C$_5$H$_8$BF$_3$N$_2$ (P2$_1$/m)
functional: r2SCAN+rVV10
electron effective mass along [010]: 2.1 mₑ
electron mass 3° off the a-axis: 2.6 mₑ
m$_e$* at 3° from the ab-plane normal: 7.4 mₑ

RbGaCl4 (Pnma)
functional: r2SCAN+rVV10
electron effective mass along [010]: 0.46 mₑ
c-axis electron effective mass: 0.61 mₑ
conduction-band effective mass along a: 0.84 mₑ

NaLi$_2$Mn(CO$_3$)(PO$_4$) (P-1)
functional: r2SCAN+U
electron mass 32° off the a-axis: 0.59 mₑ
electron effective mass at 16° from [11−1]: 0.65 mₑ
electron effective mass m* along a direction tilted 22° from the reciprocal axis b*: 0.74 mₑ

CrVO4-type InPO4 (Cmcm)
functional: r²SCAN
c-axis electron effective mass: 0.38 mₑ
electron effective mass along [010]: 0.39 mₑ
conduction-band effective mass along a: 0.40 mₑ